Computed values

According to r²SCAN+rVV10, antipolar o-Hf0.5Zr0.5O2 (Pbca) containing 3.12% Y and 3.12% Gd on a cation basis plus compensating V_O on 1.56% of the O sublattice (unstressed, disorder represented by a single Hf15Zr15YGdO63 quasirandom cell) has a V/N_cation of 33.66 Å^3.
At the r²SCAN+rVV10 level, HfO2 (polar orthorhombic, No. 29) doped with Y and Ta on 12.5% and 12.5% of the cation sites respectively (unstressed, disorder represented by a single Hf24Y4Ta4O64 quasirandom cell) shows a V/N_cation of 33.51 Å^3 and an average polar anion displacement relative to the fluorite structure of 0.284 Å.